Calculated properties

[PBEsol on HSE06 geometries] diamond cubic silicon, Cr interstitial (Crᵢ), charge +1, spin 5/2, about Td symmetry, nucleus: Si with 4 Si at 2.35 to 2.36 Å, 4.53 Å from the atom with the most spin, mean of 12 alike (remark: the isotropic part lacks core polarization): ²⁹Si isotropic hyperfine coupling constant = -3.14 MHz, ²⁹Si dipolar hyperfine coupling T (A∥ = a_iso + 2T) = -0.17 MHz